First-principles data

Task: estimate the r2SCAN result for Fe2VSn [Fm-3m].
Answer: mean Bader atomic volume of iron 13.2 Å^3, mean Bader atomic volume of vanadium 11.0 Å^3 and mean Bader atomic volume of tin 17.6 Å^3

Task: estimate the r2SCAN result for Ca$_2$PdZn$_7$ [P-4m2, #115].
Answer: mean Bader atomic volume of calcium 14.4 Å^3, mean Bader atomic volume of palladium 23.0 Å^3 and mean Bader atomic volume of zinc 18.9 Å^3

Task: estimate the r2SCAN result for Ti$_8$VBi$_2$ [C2/m, #12].
Answer: mean Bader atomic volume of titanium 15.1 Å^3, mean Bader atomic volume of vanadium 18.4 Å^3 and mean Bader atomic volume of bismuth 31.4 Å^3

Task: estimate the r2SCAN result for ScMg$_2$Rh [Cmcm, #63].
Answer: mean Bader atomic volume of scandium 13.9 Å^3, mean Bader atomic volume of magnesium 9.8 Å^3 and mean Bader atomic volume of rhodium 45.0 Å^3

Task: estimate the r2SCAN result for Ti$_2$TaPt [P4$_2$/mmc, #131].
Answer: mean Bader atomic volume of titanium 11.5 Å^3, mean Bader atomic volume of tantalum 16.5 Å^3 and mean Bader atomic volume of platinum 25.9 Å^3

Task: estimate the r2SCAN+U result for CuWO$_4$ [P-1, #2].
Answer: mean Bader atomic volume of copper 11.4 Å^3, mean Bader atomic volume of tungsten 9.2 Å^3 and mean Bader atomic volume of oxygen 15.1 Å^3

Q: What does r2SCAN give for Pt$_6$Cu$_2$Al [P4$_2$/mnm, #136]?
A: The mean Bader atomic volume of platinum is 17.2 Å^3, the mean Bader atomic volume of copper is 10.0 Å^3 and the mean Bader atomic volume of aluminum is 4.5 Å^3.

Q: What does r2SCAN+rVV10 give for Ba$_8$GaN$_2$ [C2/m, #12]?
A: The mean Bader atomic volume of barium is 56.2 Å^3, the mean Bader atomic volume of gallium is 66.7 Å^3 and the mean Bader atomic volume of nitrogen is 25.1 Å^3.

Q: What does r2SCAN give for La$_2$TaIr$_4$Si$_3$ [P-4m2, #115]?
A: The mean Bader atomic volume of lanthanum is 19.6 Å^3, the mean Bader atomic volume of tantalum is 14.4 Å^3, the mean Bader atomic volume of iridium is 22.9 Å^3 and the mean Bader atomic volume of silicon is 12.6 Å^3.

Task: estimate the r2SCAN result for Ni$_9$Al$_2$Sb [P4/mmm, #123].
Answer: mean Bader atomic volume of nickel 12.4 Å^3, mean Bader atomic volume of aluminum 5.2 Å^3 and mean Bader atomic volume of antimony 15.6 Å^3

Task: estimate the r2SCAN result for AgH3C5O3S [P-1].
Answer: mean Bader atomic volume of silver 20.7 Å^3, mean Bader atomic volume of hydrogen 5.6 Å^3, mean Bader atomic volume of carbon 10.5 Å^3, mean Bader atomic volume of oxygen 16.2 Å^3 and mean Bader atomic volume of sulfur 5.1 Å^3

Task: estimate the r2SCAN result for NbRh6Sn [P4/mmm].
Answer: mean Bader atomic volume of niobium 11.7 Å^3, mean Bader atomic volume of rhodium 15.4 Å^3 and mean Bader atomic volume of tin 14.3 Å^3